1. aqueous speciation reaction [Pt(OH)4(H2O)2] + C3H4N2 = [Pt(C3H4N2)(OH)4(H2O)] + H2O, ligand, in any protonation state: pyrazole: PBE0-D3(BJ)/SMD//B3LYP-D4 with 12 explicit outer waters (remark: not checked against measurements, and ωB97M-V/SMD's mean absolute error on binding constants is 2.5 log units) log K at 25 °C 8.3
2. aqueous-phase conversion of [Ta(C2O4)2(OH)2(H2O)]⁻ to [Ta(C2O4)3(H2O)2]⁻ by C2H2O4 with release of H2O, ligand, in any protonation state: oxalate: ωB97M-V/SMD//B3LYP-D4 with 12 explicit outer waters (remark: not checked against measurements, and ωB97M-V/SMD's mean absolute error on binding constants is 2.5 log units; a species may have a lower form) log K at 25 °C 3.6, standard molar Gibbs energy of reaction at 25 °C -20.4 kJ mol⁻¹
3. aqueous equilibrium [Hf(OH)4(H2O)2] + H3P2O7⁻ + H⁺ ⇌ [Hf(H2P2O7)(OH)2(H2O)4], ligand, in any protonation state: pyrophosphate: LC-ωPBE-D3(BJ)/SMD//B3LYP-D4 with no outer waters and a literature proton hydration energy (remark: not checked against measurements, and ωB97M-V/SMD's mean absolute error on binding constants is 9.3 log units) log K at 25 °C 18.5
4. aqueous reaction of [VO2(C3H4O4)(H2O)3]⁺ with C3H4O4 to form [VO(C3H3O4)(C3H4O4)(OH)]⁺ and 3 H2O, ligand, in any protonation state: malonate: r²SCAN-D4/SMD//B3LYP-D4 with 12 explicit outer waters (remark: not checked against measurements, and ωB97M-V/SMD's mean absolute error on binding constants is 2.5 log units; a species often fell apart among outer waters) log K at 25 °C 3.3
5. complexation reaction [CrO2(OH)2] + C2H2O4 → [CrO2(C2O4)(H2O)2] in water, ligand, in any protonation state: oxalate: PBE0-D3(BJ)/SMD//B3LYP-D4 with 12 explicit outer waters (remark: not checked against measurements, and ωB97M-V/SMD's mean absolute error on binding constants is 2.5 log units; a species often fell apart among outer waters; a species may have a lower form) log K at 25 °C -6.6
6. Pt(OH)4(H2O)2(aq) + H⁺ + NO3⁻ = Pt(NO3)(OH)3(H2O)2(aq) + H2O, ligand, in any protonation state: nitrate: PBE0-D3(BJ)/SMD//B3LYP-D4 with 12 explicit outer waters (remark: not checked against measurements, and ωB97M-V/SMD's mean absolute error on binding constants is 2.5 log units) log K at 25 °C 2.4
7. the aqueous equilibrium [Ge(C2O4)(OH)4]²⁻ + C2H2O4 ⇌ [Ge(C2O4)2(OH)2]²⁻ + 2 H2O, ligand, in any protonation state: oxalate: PBE0-D3(BJ)/SMD//B3LYP-D4 with 12 explicit outer waters (remark: not checked against measurements, and ωB97M-V/SMD's mean absolute error on binding constants is 2.5 log units) log K at 25 °C 12.2
8. [WO(OH)3(H2O)2](aq) + C2H5NO2 ⇌ [WO(C2H4NO2)(OH)2(H2O)](aq) + 2 H2O, ligand, in any protonation state: glycinate: ωB97M-V/C-PCM//B3LYP-D4 with no outer waters (remark: not checked against measurements, and ωB97M-V/SMD's mean absolute error on binding constants is 9.3 log units) log K at 25 °C 8.1
9. the aqueous equilibrium [MoO2(C3H2O4)(OH)(H2O)]⁻ + C3H4O4 ⇌ [MoO2(C3H2O4)(C3H3O4)(H2O)]⁻ + H2O, ligand, in any protonation state: malonate: r²SCAN-D4/SMD//B3LYP-D4 with 12 explicit outer waters (remark: not checked against measurements, and ωB97M-V/SMD's mean absolute error on binding constants is 2.5 log units) log K at 25 °C -3.6
10. aqueous equilibrium [Ta(HPO4)(OH)4(H2O)]⁻ + H3PO4 ⇌ [Ta(HPO4)(H2PO4)(OH)3]⁻ + 2 H2O, ligand, in any protonation state: phosphate: ωB97M-V/SMD//B3LYP-D4 with no outer waters (remark: not checked against measurements, and ωB97M-V/SMD's mean absolute error on binding constants is 9.3 log units) log K at 25 °C 8.6, standard molar Gibbs energy of reaction at 25 °C -49.0 kJ mol⁻¹
11. aqueous-phase ligand substitution step [Hf(C2H3O2)(OH)(H2O)4]²⁺ + C2H4O2 ⇄ [Hf(C2H3O2)2(H2O)4]²⁺ + H2O, ligand, in any protonation state: acetate: r²SCAN-D4/SMD//B3LYP-D4 with no outer waters (remark: not checked against measurements, and ωB97M-V/SMD's mean absolute error on binding constants is 9.3 log units) log K at 25 °C 1.9
12. aqueous speciation reaction [Pt(OH)4(H2O)2] + C5H8O2 = [Pt(C5H7O2)(OH)3(H2O)2] + H2O, ligand, in any protonation state: acetylacetonate: DLPNO-CCSD(T)/CBS//B3LYP-D4 plus ωB97M-V/SMD solvation with no outer waters (remark: not checked against measurements, and ωB97M-V/SMD's mean absolute error on binding constants is 9.3 log units) log K at 25 °C 9.2